Q: What does LAK on r2SCAN+rVV10 geometries give for 2H-MoTe2:S (P63/mmc, [S] = 5.4×10²⁰ cm⁻³, 2.08% of Te sites) (bulk layered crystal, periodic array of neutral dopants, at the undoped r2SCAN+rVV10 lattice, no spin-orbit coupling) (remark: not checked against measurements)?
A: The band velocity relative to the undoped band's (corrected for the array's band folding, conduction band, at the level that one electron per dopant would reach) is 0.98, the spectral weight kept by the unfolded band (conduction band, at the level that one electron per dopant would reach) is 93 %, the share of the band on S (conduction band, at the level that one electron per dopant would reach) is 0.4 % and the share of the band on the replaced atom before doping (conduction band, at the level that one electron per dopant would reach) is 0.5 %.

Task: estimate the TASK on r2SCAN geometries result for GaSb (F-43m) with a substitutional silicon concentration of 1.1×10²¹ cm⁻³ (6.25% of the antimony sublattice) (periodic array of neutral dopants, at the undoped r2SCAN+rVV10 lattice, no spin-orbit coupling) (remark: not checked against measurements).
Answer: band velocity relative to the undoped band's (corrected for the array's band folding, at the Fermi surface) 0.99, spectral weight kept by the unfolded band (at the Fermi surface) 99 %, share of the band on Si (at the Fermi surface) 2.8 % and share of the band on the replaced atom before doping (at the Fermi surface) 4.8 %

Task: estimate the LAK on r2SCAN+rVV10 geometries result for 2H-MoS2 (P63/mmc) with O on 1% of the S sites (3.7×10²⁰ cm⁻³) (bulk layered crystal, periodic array of neutral dopants, at the undoped r2SCAN+rVV10 lattice, no spin-orbit coupling) (remark: not checked against measurements).
Answer: band velocity relative to the undoped band's (corrected for the array's band folding, conduction band, at the level that one electron per dopant would reach) 0.97, spectral weight kept by the unfolded band (conduction band, at the level that one electron per dopant would reach) 98 %, share of the band on O (conduction band, at the level that one electron per dopant would reach) 0.2 % and share of the band on the replaced atom before doping (conduction band, at the level that one electron per dopant would reach) 0.3 %

Q: What does TASK on r2SCAN geometries give for In2O3:Nb (Ia-3, [Nb] = 4.8×10²⁰ cm⁻³, 1.56% of In sites) (periodic array of neutral dopants, site beside 6 O, at the undoped r2SCAN lattice, site symmetry 2, no spin-orbit coupling) (remark: not checked against measurements)?
A: The band velocity relative to the undoped band's (corrected for the array's band folding, at the Fermi surface) is 0.96, the spectral weight kept by the unfolded band (at the Fermi surface) is 93 %, the share of the band on Nb (at the Fermi surface) is 3.0 % and the share of the band on the replaced atom before doping (at the Fermi surface) is 0.9 %.

Task: estimate the TASK on r2SCAN geometries result for Zn2SnO4 (P4122) with Ce on 3.12% of the Zn sites (7.7×10²⁰ cm⁻³) (periodic array of neutral dopants, site beside 4 O, at the undoped r2SCAN lattice, no spin-orbit coupling) (remark: not checked against measurements; the relaxation didn't fully converge).
Answer: band velocity relative to the undoped band's (corrected for the array's band folding, at the Fermi surface) 0.98, spectral weight kept by the unfolded band (at the Fermi surface) 95 %, share of the band on Ce (at the Fermi surface) 1.3 % and share of the band on the replaced atom before doping (at the Fermi surface) 1.0 %

Task: estimate the DFT (r2SCAN) result for GaP (F-43m) with Be on 1.56% of the Ga sites (3.9×10²⁰ cm⁻³) (periodic array of neutral dopants, at the undoped r2SCAN lattice, no spin-orbit coupling) (remark: not checked against measurements).
Answer: band velocity relative to the undoped band's (corrected for the array's band folding, at the Fermi surface) 0.99, spectral weight kept by the unfolded band (at the Fermi surface) 99 %, share of the band on Be (at the Fermi surface) 0.4 % and share of the band on the replaced atom before doping (at the Fermi surface) 0.4 %

Task: estimate the LAK on r2SCAN geometries result for lead-doped germanium (Fd-3m) with a substitutional dopant concentration of 3.4×10²⁰ cm⁻³ (0.781 at.%) (periodic array of neutral dopants, at the undoped r2SCAN lattice, no spin-orbit coupling, conduction band edge taken at L) (remark: not checked against measurements).
Answer: band velocity relative to the undoped band's (corrected for the array's band folding, conduction band, at the level that one electron per dopant would reach) 1, spectral weight kept by the unfolded band (conduction band, at the level that one electron per dopant would reach) 99 %, share of the band on Pb (conduction band, at the level that one electron per dopant would reach) 0.6 % and share of the band on the replaced atom before doping (conduction band, at the level that one electron per dopant would reach) 0.8 %

Q: What does DFT (r2SCAN) give for cubic SrTiO3 (Pm-3m) with Si on 12.5% of the Ti sites (2.1×10²¹ cm⁻³) (periodic array of neutral dopants, at the undoped r2SCAN lattice, no spin-orbit coupling) (remark: not checked against measurements)?
A: The band velocity relative to the undoped band's (corrected for the array's band folding, conduction band, at the level that one electron per dopant would reach) is 0.93, the spectral weight kept by the unfolded band (conduction band, at the level that one electron per dopant would reach) is 90 %, the share of the band on Si (conduction band, at the level that one electron per dopant would reach) is 0.1 % and the share of the band on the replaced atom before doping (conduction band, at the level that one electron per dopant would reach) is 12 %.

Task: estimate the TASK on r2SCAN geometries result for Si-site-doped SiGe (F-43m) with 3.7×10²⁰ Pb atoms per cm³ (1.56% of that sublattice) (ordered alloy, periodic array of neutral dopants, at the undoped r2SCAN lattice, no spin-orbit coupling) (remark: not checked against measurements).
Answer: band velocity relative to the undoped band's (corrected for the array's band folding, conduction band, at the level that one electron per dopant would reach) 0.99, spectral weight kept by the unfolded band (conduction band, at the level that one electron per dopant would reach) 97 %, share of the band on Pb (conduction band, at the level that one electron per dopant would reach) 1.0 % and share of the band on the replaced atom before doping (conduction band, at the level that one electron per dopant would reach) 0.7 %

Q: What does DFT (r2SCAN) give for cubic SrTiO3 (Pm-3m) with Hf on 3.7% of the Ti sites (6.2×10²⁰ cm⁻³) (periodic array of neutral dopants, at the undoped r2SCAN lattice, no spin-orbit coupling) (remark: not checked against measurements; forms that distort the whole host were lower)?
A: The band velocity relative to the undoped band's (corrected for the array's band folding, conduction band, at the level that one electron per dopant would reach) is 1.01, the spectral weight kept by the unfolded band (conduction band, at the level that one electron per dopant would reach) is 83 %, the share of the band on Hf (conduction band, at the level that one electron per dopant would reach) is 0.2 % and the share of the band on the replaced atom before doping (conduction band, at the level that one electron per dopant would reach) is 3.6 %.

Q: What does DFT (r2SCAN) give for 4H-SiC (P63mc) with Pb on 1.56% of the C sites (7.6×10²⁰ cm⁻³) (periodic array of neutral dopants, site beside 4 Si (hexagonal), at the undoped r2SCAN lattice, site symmetry 3m, no spin-orbit coupling) (remark: not checked against measurements; another form is close in energy, and other methods may prefer it)?
A: The band velocity relative to the undoped band's (corrected for the array's band folding, conduction band, at the level that one electron per dopant would reach) is 0.96, the spectral weight kept by the unfolded band (conduction band, at the level that one electron per dopant would reach) is 94 %, the share of the band on Pb (conduction band, at the level that one electron per dopant would reach) is 3.0 % and the share of the band on the replaced atom before doping (conduction band, at the level that one electron per dopant would reach) is 0.3 %.

Q: What does TASK on r2SCAN geometries give for H_O-doped TiO2 anatase (I41/amd) at 3.12% O-site occupancy (1.8×10^21 cm^-3) (periodic array of neutral dopants, at the undoped r2SCAN lattice, no spin-orbit coupling) (remark: not checked against measurements)?
A: The band velocity relative to the undoped band's (corrected for the array's band folding, at the Fermi surface) is 0.87, the spectral weight kept by the unfolded band (at the Fermi surface) is 94 %, the share of the band on H (at the Fermi surface) is 0.0 % and the share of the band on the replaced atom before doping (at the Fermi surface) is 0.1 %.

Task: estimate the TASK on r2SCAN geometries result for Ga-site-doped GaSb (F-43m) with 5.5×10²⁰ Mg atoms per cm³ (3.12% of that sublattice) (periodic array of neutral dopants, at the undoped r2SCAN+rVV10 lattice, no spin-orbit coupling) (remark: not checked against measurements).
Answer: band velocity relative to the undoped band's (corrected for the array's band folding, at the Fermi surface) 0.96, spectral weight kept by the unfolded band (at the Fermi surface) 96 %, share of the band on Mg (at the Fermi surface) 0.4 % and share of the band on the replaced atom before doping (at the Fermi surface) 0.7 %

Task: estimate the DFT (r2SCAN) result for wurtzite CdSe (P63mc) with Br on 1.39% of the Se sites (2.4×10²⁰ cm⁻³) (periodic array of neutral dopants, at the undoped r2SCAN+rVV10 lattice, no spin-orbit coupling) (remark: not checked against measurements).
Answer: band velocity relative to the undoped band's (corrected for the array's band folding, at the Fermi surface) 0.99, spectral weight kept by the unfolded band (at the Fermi surface) 99 %, share of the band on Br (at the Fermi surface) 0.6 % and share of the band on the replaced atom before doping (at the Fermi surface) 0.7 %

Task: estimate the TASK on r2SCAN geometries result for F_O-doped TiO2 anatase (I41/amd) at 3.12% O-site occupancy (1.8×10^21 cm^-3) (periodic array of neutral dopants, at the undoped r2SCAN lattice, no spin-orbit coupling) (remark: not checked against measurements).
Answer: band velocity relative to the undoped band's (corrected for the array's band folding, at the Fermi surface) 0.96, spectral weight kept by the unfolded band (at the Fermi surface) 97 %, share of the band on F (at the Fermi surface) 0.1 % and share of the band on the replaced atom before doping (at the Fermi surface) 0.1 %

Task: estimate the HSE06 on r2SCAN geometries result for GaP (F-43m) with a substitutional sulfur concentration of 1.5×10²¹ cm⁻³ (6.25% of the phosphorus sublattice) (periodic array of neutral dopants, at the undoped r2SCAN lattice, no spin-orbit coupling) (remark: not checked against measurements).
Answer: band velocity relative to the undoped band's (corrected for the array's band folding, at the Fermi surface) 0.99, spectral weight kept by the unfolded band (at the Fermi surface) 86 %, share of the band on S (at the Fermi surface) 5.2 % and share of the band on the replaced atom before doping (at the Fermi surface) 2.4 %

Q: What does LAK on r2SCAN geometries give for β-Ga2O3 (C2/m) with As on 4.17% of the Ga sites (1.6×10²¹ cm⁻³) (periodic array of neutral dopants, site beside 6 O, at the undoped r2SCAN lattice, site symmetry m, no spin-orbit coupling) (remark: not checked against measurements; another form is close in energy, and other methods may prefer it)?
A: The band velocity relative to the undoped band's (corrected for the array's band folding, conduction band, at the level that one electron per dopant would reach) is 0.95, the spectral weight kept by the unfolded band (conduction band, at the level that one electron per dopant would reach) is 88 %, the share of the band on As (conduction band, at the level that one electron per dopant would reach) is 2.0 % and the share of the band on the replaced atom before doping (conduction band, at the level that one electron per dopant would reach) is 2.1 %.

Q: What does DFT (r2SCAN) give for ZnO (space group P63mc) with 1.39% Nb occupancy of the Zn sites (5.9×10²⁰ Nb atoms per cm³) (periodic array of neutral dopants, at the undoped r2SCAN lattice, site symmetry m, no spin-orbit coupling) (remark: not checked against measurements; another form is close in energy, and other methods may prefer it)?
A: The band velocity relative to the undoped band's (corrected for the array's band folding, at the Fermi surface) is 0.99, the spectral weight kept by the unfolded band (at the Fermi surface) is 97 %, the share of the band on Nb (at the Fermi surface) is 0.8 % and the share of the band on the replaced atom before doping (at the Fermi surface) is 0.6 %.

Q: What does TASK on r2SCAN geometries give for Sb-substituted diamond (Fd-3m, Sb/(Sb+C) = 3.12%, Sb content 5.5×10²¹ cm⁻³) (periodic array of neutral dopants, at the undoped r2SCAN lattice, no spin-orbit coupling) (remark: not checked against measurements)?
A: The band velocity relative to the undoped band's (corrected for the array's band folding, at the Fermi surface) is 0.91, the spectral weight kept by the unfolded band (at the Fermi surface) is 83 %, the share of the band on Sb (at the Fermi surface) is 18 % and the share of the band on the replaced atom before doping (at the Fermi surface) is 3.1 %.

Q: What does LAK on r2SCAN geometries give for InAs (F-43m) with F on 3.12% of the As sites (5.6×10²⁰ cm⁻³) (periodic array of neutral dopants, at the undoped r2SCAN+rVV10 lattice, site symmetry mm2, no spin-orbit coupling) (remark: not checked against measurements)?
A: The band velocity relative to the undoped band's (corrected for the array's band folding, conduction band, at the level that one electron per dopant would reach) is 0.84, the spectral weight kept by the unfolded band (conduction band, at the level that one electron per dopant would reach) is 61 %, the share of the band on F (conduction band, at the level that one electron per dopant would reach) is 0.2 % and the share of the band on the replaced atom before doping (conduction band, at the level that one electron per dopant would reach) is 1.2 %.

Task: estimate the DFT (r2SCAN) result for GaAs (F-43m) with a substitutional yttrium concentration of 1.4×10²¹ cm⁻³ (6.25% of the gallium sublattice) (periodic array of neutral dopants, at the undoped r2SCAN lattice, no spin-orbit coupling) (remark: not checked against measurements).
Answer: band velocity relative to the undoped band's (corrected for the array's band folding, conduction band, at the level that one electron per dopant would reach) 0.92, spectral weight kept by the unfolded band (conduction band, at the level that one electron per dopant would reach) 78 %, share of the band on Y (conduction band, at the level that one electron per dopant would reach) 12 % and share of the band on the replaced atom before doping (conduction band, at the level that one electron per dopant would reach) 3.9 %

Q: What does DFT (r2SCAN) give for crystalline InAlP2 (P-4m2) with 6.8×10²⁰ cm⁻³ of Ge impurities at 6.25% Al-site occupancy (ordered alloy, periodic array of neutral dopants, at the undoped r2SCAN lattice, no spin-orbit coupling) (remark: not checked against measurements)?
A: The band velocity relative to the undoped band's (corrected for the array's band folding, conduction band, at the level that one electron per dopant would reach) is 1, the spectral weight kept by the unfolded band (conduction band, at the level that one electron per dopant would reach) is 95 %, the share of the band on Ge (conduction band, at the level that one electron per dopant would reach) is 5.1 % and the share of the band on the replaced atom before doping (conduction band, at the level that one electron per dopant would reach) is 1.2 %.

Q: What does LAK on r2SCAN geometries give for crystalline Si3Ge (P-4m2) with 7.5×10²⁰ cm⁻³ of Tl impurities at 6.25% Ge-site occupancy (ordered alloy, periodic array of neutral dopants, at the undoped r2SCAN lattice, no spin-orbit coupling) (remark: not checked against measurements; the mass is rough, as the band is strongly mixed)?
A: The band velocity relative to the undoped band's (corrected for the array's band folding, at the Fermi surface) is 0.96.

Q: What does TASK on r2SCAN geometries give for zinc-doped silicon (Fd-3m) with a substitutional dopant concentration of 7.7×10²⁰ cm⁻³ (1.56 at.%) (periodic array of neutral dopants, at the undoped r2SCAN lattice, no spin-orbit coupling) (remark: not checked against measurements; the band is ill-defined at some k-points; the mass is rough, as the band is strongly mixed)?
A: The band velocity relative to the undoped band's (corrected for the array's band folding, at the Fermi surface) is 0.91.

Task: estimate the LAK on r2SCAN geometries result for Al-doped α-Ga2O3 (space group R-3c), 1.56% Al on the Ga sublattice, 6.5×10²⁰ cm⁻³ (periodic array of neutral dopants, at the undoped r2SCAN lattice, no spin-orbit coupling) (remark: not checked against measurements).
Answer: band velocity relative to the undoped band's (corrected for the array's band folding, conduction band, at the level that one electron per dopant would reach) 1, spectral weight kept by the unfolded band (conduction band, at the level that one electron per dopant would reach) 100 %, share of the band on Al (conduction band, at the level that one electron per dopant would reach) 0.2 % and share of the band on the replaced atom before doping (conduction band, at the level that one electron per dopant would reach) 0.9 %

Task: estimate the HSE06 on r2SCAN geometries result for Se-substituted 3C-SiC (F-43m) at a doping level of 1.5×10²¹ atoms/cm³ (3.12% of C lattice positions) (periodic array of neutral dopants, at the undoped r2SCAN lattice, no spin-orbit coupling) (remark: not checked against measurements; the mass is rough, as the band is strongly mixed).
Answer: band velocity relative to the undoped band's (corrected for the array's band folding, at the Fermi surface) 1.05

Q: What does HSE06 on r2SCAN geometries give for Y-doped β-Ga2O3 (C2/m, 8.33% of Ga sites substituted, 3.2×10²¹ cm⁻³) (periodic array of neutral dopants, site beside 6 O, at the undoped r2SCAN lattice, no spin-orbit coupling) (remark: not checked against measurements)?
A: The band velocity relative to the undoped band's (corrected for the array's band folding, conduction band, at the level that one electron per dopant would reach) is 0.99, the spectral weight kept by the unfolded band (conduction band, at the level that one electron per dopant would reach) is 87 %, the share of the band on Y (conduction band, at the level that one electron per dopant would reach) is 2.3 % and the share of the band on the replaced atom before doping (conduction band, at the level that one electron per dopant would reach) is 4.1 %.

Task: estimate the LAK on r2SCAN geometries result for InAlP2 (P-4m2) with Si on 3.12% of the In sites (3.4×10²⁰ cm⁻³) (ordered alloy, periodic array of neutral dopants, at the undoped r2SCAN lattice, no spin-orbit coupling) (remark: not checked against measurements).
Answer: band velocity relative to the undoped band's (corrected for the array's band folding, at the Fermi surface) 0.96, spectral weight kept by the unfolded band (at the Fermi surface) 75 %, share of the band on Si (at the Fermi surface) 8.1 % and share of the band on the replaced atom before doping (at the Fermi surface) 1.3 %

Q: What does TASK on r2SCAN geometries give for MgZnO2 (Pmc21) with Nb replacing 12.5% of the Mg atoms, i.e. 2.6×10²¹ Nb atoms per cm³ (ordered alloy, periodic array of neutral dopants, at the undoped r2SCAN lattice, no spin-orbit coupling) (remark: not checked against measurements)?
A: The band velocity relative to the undoped band's (corrected for the array's band folding, at the Fermi surface) is 0.98, the spectral weight kept by the unfolded band (at the Fermi surface) is 95 %, the share of the band on Nb (at the Fermi surface) is 3.7 % and the share of the band on the replaced atom before doping (at the Fermi surface) is 0.8 %.

Task: estimate the LAK on r2SCAN geometries result for crystalline Si3Ge (P-4m2) with 3.8×10²⁰ cm⁻³ of Sn impurities at 1.04% Si-site occupancy (ordered alloy, periodic array of neutral dopants, site beside 2 Si and 2 Ge, at the undoped r2SCAN lattice, site symmetry mm2, no spin-orbit coupling) (remark: not checked against measurements; another form is close in energy, and other methods may prefer it).
Answer: band velocity relative to the undoped band's (corrected for the array's band folding, conduction band, at the level that one electron per dopant would reach) 1, spectral weight kept by the unfolded band (conduction band, at the level that one electron per dopant would reach) 99 %, share of the band on Sn (conduction band, at the level that one electron per dopant would reach) 0.8 % and share of the band on the replaced atom before doping (conduction band, at the level that one electron per dopant would reach) 0.7 %

Task: estimate the TASK on r2SCAN geometries result for crystalline Si3Ge (P-4m2) with 7.5×10²⁰ cm⁻³ of Pb impurities at 6.25% Ge-site occupancy (ordered alloy, periodic array of neutral dopants, at the undoped r2SCAN lattice, no spin-orbit coupling) (remark: not checked against measurements).
Answer: band velocity relative to the undoped band's (corrected for the array's band folding, conduction band, at the level that one electron per dopant would reach) 1, spectral weight kept by the unfolded band (conduction band, at the level that one electron per dopant would reach) 98 %, share of the band on Pb (conduction band, at the level that one electron per dopant would reach) 2.3 % and share of the band on the replaced atom before doping (conduction band, at the level that one electron per dopant would reach) 1.6 %

Q: What does LAK on r2SCAN geometries give for In-site-doped InAs (F-43m) with 2.8×10²⁰ Y atoms per cm³ (1.56% of that sublattice) (periodic array of neutral dopants, at the undoped r2SCAN+rVV10 lattice, no spin-orbit coupling) (remark: not checked against measurements)?
A: The band velocity relative to the undoped band's (corrected for the array's band folding, conduction band, at the level that one electron per dopant would reach) is 0.98, the spectral weight kept by the unfolded band (conduction band, at the level that one electron per dopant would reach) is 96 %, the share of the band on Y (conduction band, at the level that one electron per dopant would reach) is 0.7 % and the share of the band on the replaced atom before doping (conduction band, at the level that one electron per dopant would reach) is 0.9 %.